| Formula | Symmetry | Method | Resistivity at 300 K [μΩ cm] |
|---|---|---|---|
| Ti3O2 | R-3c | r²SCAN | 71.0 |